calcium iridate (001) (Pnma), 5.3 Å slab by DFT-PBEsol -> density of electronic states g(E) within roughly 0.2 eV on either side of the Fermi level 0.625 states/eV per atom
Y4Ru3Rh (P4/mmm), neutral Rh vacancy, 32-atom cell, from the pure elements by rev-vdW-DF2 (remark: doubtful: it includes the strain energy of another functional's geometry) -> defect formation energy 1.7 eV
ordered Ba$_{1.5}$Sr$_{0.5}$Si$_3$ (Amm2) by DFT-PBEsol -> V/N 26 A^3/atom
Ag$_2$Ba (11-20) (P6/mmm), 14.4 Å slab by hybrid DFT (HSE06) -> computed VBM–CBM gap 0.0 eV